DFT results

Formula & Symmetry & Case & Functional & Remark & Defect formation energy [eV] \\
\hline
H$_{6}$AlO$_{4}$Cl & C2/c, #15 & neutral Cu interstitial defect (Cu$_\text{i}$), 48-atom supercell, referenced to the pure elements & GGA-PBE & doubtful: it includes the strain energy of another functional's geometry & 3.48 \\